DFT results

When TiFeNiAl (F-43m, no. 216) is calculated with PET-OMat-S (machine-learned potential), the B0 is 167 GPa.
When Hf2PtNiSi2 (R3m, no. 160) is calculated with PET-OMat-S (machine-learned potential), the B0 is 157 GPa.
When Y3BiO6 (R-3) is calculated with r2SCAN, the B0 is 141 GPa.
We ran PBEsol on Cu3Bi (I4/mmm, no. 139) (same cell size and shape as Ni3Bi) and found that its B0 is 206 GPa.
We ran PBEsol on CuCoAl2 (P4/mmm, no. 123) and found that its B0 is 162 GPa.
We ran PBEsol on Y3Sc3Al2N8 (R3m) and found that its B0 is 198 GPa.
When Cs2BaZn2S4 (C2/m, no. 12) (same cell size and shape as Cs2BaZn2Se4) is calculated with SevenNet-0+D3(BJ) (machine-learned potential), the B0 is 17 GPa.
When Sr2Ag4Si3 (I-4m2) is calculated with PET-OMat-S (machine-learned potential), the B0 is 59 GPa.
When LaYAl2 (Amm2, no. 38) is calculated with PET-OMat-S (machine-learned potential), the B0 is 49 GPa.
When KIrSe2 (P-3m1) is calculated with GAM, the B0 is 52 GPa.
We ran LDA on Hf3VNi4 (P4/mmm) (remark: doubtful) and found that its B0 is 188 GPa.
When Mo3PtS4Te4 (R3m) is calculated with MACE-MPA-0 (machine-learned potential), the B0 is 54 GPa.